First-principles data

r2SCAN gives Sb_Si substitutional impurity at the Sc3Si5(11-20)∥Si(001) interface (1.12×10¹⁴ per cm²) (remark: the Fermi level reaches a band edge; an idealized interface; this method failed its lab check) a Schottky barrier height for electrons, φBn of 0.03 eV and a hole Schottky barrier height of 0.74 eV. r2SCAN with hybrid band edges gives Si0.8Hf0.2O1.71N0.19/4H-SiC (remark: a learned potential made the glass; this method failed a lab check: barrier for electrons) an electron tunneling barrier of 2.058 eV. r2SCAN predicts that In in place of Si at the interface of ScSi(010) on Si(001) (1.69×10¹⁴ per cm²) (remark: a nearly equal site gives another shift; the Fermi level reaches a band edge; a lone dopant may differ; an idealized interface; this method failed its lab check) has a Schottky barrier height for electrons, φBn of 0.01 eV and a hole Schottky barrier height of 0.77 eV. r2SCAN+rVV10 with HSE06 band edges gives Ni(111) on Hf-ended SrHfO3(010) (orthorhombic perovskite structure) an n-SBH of 2.74 eV. r2SCAN with HSE06 band edges gives Sn/InAlAs2(110) (remark: this method failed a lab check: a barrier's change between two contacts on one III–V crystal; this method failed a lab check: a barrier's change between two nitrides or other such compounds on Si or Ge) an n-SBH of 0.56 eV and a p-SBH of 0.80 eV. r2SCAN with hybrid band edges gives Al0.6Pr0.4O1.5/4H-SiC (remark: a learned potential made the glass; this method failed a lab check: barrier for electrons; 4f levels left out) an electron tunneling barrier of 0.708 eV. r2SCAN+rVV10 with HSE06 band edges gives TaRuSb(110) with a ScS(100) overlayer (remark: this method failed a lab check: a barrier's change between two metals on one substrate) an n-SBH of 0.46 eV and a p-SBH of 0.79 eV. r2SCAN with hybrid band edges predicts that Ba2Nd2O5/4H-SiC (remark: a learned potential made the glass; this method failed a lab check: barrier for electrons; 4f levels left out) has an electron tunneling barrier of -0.158 eV. r2SCAN+rVV10 with HSE06 band edges predicts that an Au(001)/Hf-terminated SrHfO3(010) stack has an n-SBH of 3.07 eV. r2SCAN+rVV10 with HSE06 band edges predicts that Pm-3m LaPb3(110) on P4/nmm LaCuOSe(100) (remark: this method failed a lab check: a barrier's change between two metals on one substrate) has an n-SBH of 1.09 eV and a p-SBH of 1.53 eV. r2SCAN with HSE06 band edges gives Sc3CoC4/ZnTe(001) (remark: this method failed its lab check) an n-SBH of 0.87 eV and a p-SBH of 1.09 eV. r2SCAN with HSE06 band edges gives NbPd3/H-terminated diamond(001) (remark: this method failed its lab check) an n-SBH of 4.86 eV and a p-SBH of 0.43 eV.